DFT results

At the r²SCAN level, Ta2O5 (tantalum pentoxide) (Pmmn) (under an applied pressure of 10 GPa) (remark: doubtful: it includes the strain energy of another functional's geometry) shows an enthalpy relative to the I4/mmm phase of -458.0 meV/atom. At the r²SCAN level, V2S5 (vanadium pentasulfide) (Pbam) (under an applied pressure of 1.5 GPa) (remark: doubtful: it includes the strain energy of another functional's geometry) shows an enthalpy relative to the I4/mmm phase of -151.9 meV/atom.